Simulation summary

formula & symmetry & case & functional & result & lab value \\
\hline
monoclinic MgNiFe₂Mo₂O₈ & C2/m & - & r²SCAN+U & density ρ 5.45 g/cm^3; formation energy with respect to competing phases 13 meV/atom & - \\
Ca4TiO2S4 & I4/mmm & no spin & DFT (r2SCAN) & density ρ 2.99 g/cm^3; atomization energy per atom 5.41 eV/atom & - \\
monoclinic Fe₂Ni₂PdAs₄ & Cm & - & r²SCAN+rVV10 & density ρ 7.73 g/cm^3; formation energy with respect to competing phases 52 meV/atom; atomization energy per atom 4.25 eV/atom; electronic density of states at the Fermi level N(EF) 0.43 per eV per atom & - \\
orthorhombic Li₂FeO₃ & Cmc2₁ & - & r²SCAN+U & density ρ 3.05 g/cm^3; formation energy with respect to competing phases 121 meV/atom & - \\
triclinic Ag₂Zn₂SiO₅ & P1 & - & DFT (r2SCAN) & density ρ 5.93 g/cm^3; formation energy with respect to competing phases 41 meV/atom; atomization energy per atom 4.34 eV/atom; electronic density of states at the Fermi level N(EF) 0.04 per eV per atom & - \\
PdGaS3 & Pnnm & - & r²SCAN+rVV10 & density ρ 4.27 g/cm^3; formation energy with respect to competing phases 51 meV/atom; atomization energy per atom 3.89 eV/atom & - \\
PtSe & R-3m & - & DFT (LDA) & density ρ 12.12 g/cm^3; formation energy with respect to competing phases 51 meV/atom; electronic density of states at the Fermi level N(EF) 0.53 per eV per atom & - \\
hexagonal YAgO₂ & P6₃/mmc & - & DFT (r2SCAN) & density ρ 5.76 g/cm^3; formation energy with respect to competing phases -6 meV/atom; atomization energy per atom 5.65 eV/atom & - \\
triclinic MgSc₂SiSe₆ & P1̄ & - & r²SCAN+rVV10 & density ρ 4.37 g/cm^3; atomization energy per atom 4.49 eV/atom & - \\
rhombohedral Pd₄Zn₃ & R3̄ & - & DFT (r2SCAN) & density ρ 10.44 g/cm^3; formation energy with respect to competing phases 13 meV/atom; atomization energy per atom 3.50 eV/atom; electronic density of states at the Fermi level N(EF) 0.39 per eV per atom & - \\
Co2Ni & Fd-3m & - & DFT (r2SCAN) & density ρ 8.63 g/cm^3; formation energy with respect to competing phases 233 meV/atom; atomization energy per atom 4.49 eV/atom; electronic density of states at the Fermi level N(EF) 0.82 per eV per atom & - \\
NiIn2O5 & Cmcm & - & r²SCAN+U & density ρ 6.72 g/cm^3; formation energy with respect to competing phases 99 meV/atom & - \\
monoclinic PtSi₂P₄ & P2/m & - & r²SCAN+rVV10 & density ρ 4.67 g/cm^3; formation energy with respect to competing phases 47 meV/atom; atomization energy per atom 4.67 eV/atom & - \\
orthorhombic RuO₃ (ruthenium trioxide) & Immm & - & r²SCAN+rVV10 & density ρ 5.23 g/cm^3; formation energy with respect to competing phases 52 meV/atom; atomization energy per atom 4.71 eV/atom; electronic density of states at the Fermi level N(EF) 0.37 per eV per atom & - \\
hexagonal CoMnSe₃ & P6₃22 & - & r²SCAN+rVV10 & density ρ 6.17 g/cm^3; formation energy with respect to competing phases 135 meV/atom; atomization energy per atom 3.77 eV/atom; electronic density of states at the Fermi level N(EF) 0.36 per eV per atom & - \\
trigonal Pb₂Sb & P3̄m1 & spin polarization neglected & r²SCAN+rVV10 & density ρ 9.32 g/cm^3; atomization energy per atom 2.95 eV/atom; electronic density of states at the Fermi level N(EF) 0.529 per eV per atom & - \\
orthorhombic BiNbO₄ (bismuth niobate) & C222₁ & - & DFT (r2SCAN) & density ρ 5.62 g/cm^3; formation energy with respect to competing phases 141 meV/atom; atomization energy per atom 5.51 eV/atom & BiNbO4 (phase not stated): density = 7.297 g/cm³ (from XRD lattice parameters) \\
tetragonal NbO(AsO₄) & P4/n & - & DFT (r2SCAN) & density ρ 4.67 g/cm^3; formation energy with respect to competing phases -46 meV/atom; atomization energy per atom 5.43 eV/atom & - \\
cubic Fe₃GaO₆ & Ia3̄ & - & r²SCAN+U & density ρ 5.35 g/cm^3; formation energy with respect to competing phases 42 meV/atom & - \\
ScAlTiO5 & P-1 & - & DFT (r2SCAN) & density ρ 3.99 g/cm^3; formation energy with respect to competing phases 61 meV/atom; atomization energy per atom 6.74 eV/atom & - \\
rhombohedral Ni₂ZnAs₂ & R3̄m & - & r²SCAN+rVV10 & density ρ 7.07 g/cm^3; atomization energy per atom 3.75 eV/atom; electronic density of states at the Fermi level N(EF) 0.434 per eV per atom & - \\
tetragonal Th₂TaOs₅O₂ & I4/mmm & - & DFT (r2SCAN) & density ρ 15.60 g/cm^3; formation energy with respect to competing phases 334 meV/atom; atomization energy per atom 7.69 eV/atom; electronic density of states at the Fermi level N(EF) 0.90 per eV per atom & - \\
monoclinic CoSnF₄ & P2₁/c & - & r²SCAN+U+rVV10 & density ρ 5.17 g/cm^3 & - \\
Sr3GaO2 & P21/m & - & DFT (r2SCAN) & density ρ 4.61 g/cm^3; formation energy with respect to competing phases 183 meV/atom; atomization energy per atom 4.29 eV/atom; electronic density of states at the Fermi level N(EF) 0.28 per eV per atom & - \\